Computed values

With LDA, we obtain for Ca2HgPb [Fm-3m] a calculated energy band gap of 0.00 eV.
Calculations on Eu2O2Se [P-3m1] (uniaxial [11-20] strain of -1%) with HSE06 yield a net magnetization of 2.40 Bohr magnetons per atom.
Calculations on YZrZnCd [I4/mmm] with vdW-DF yield a formation energy from the elements of -0.22 eV/atom.
With r2SCAN, we obtain for In5PAs2Sb2 [R3m] (remark: metallic, and in good metals electrons carry most of the heat; the lattice part leaves out scattering by electrons, so may be too high) a softest optical mode frequency at q = 0 (negative if unstable) of 27.54 cm⁻¹, an average κL at 300 K of 10.46 W/m·K, a phonon thermal conductivity κph in the plane normal to c at 300 K of 11.32 W/m·K and an isotropic average of the lattice thermal conductivity tensor at 300 K in the absence of isotopic disorder of 10.50 W/m·K.